First-principles data

Compound, Symmetry, Theory, Lowest optical phonon at the zone centre (negative if imaginary) [cm⁻¹]
Mg4P2O, #139, HSE06, 119.7